{"formula": "NbVO4", "sg": "No. 30", "xc": "r2SCAN+rVV10", "largest atomic moment [μB]": 1.51, "magnetisation [T]": 0.36, "lead of parallel spins over the best other order [meV per magnetic atom]": 2}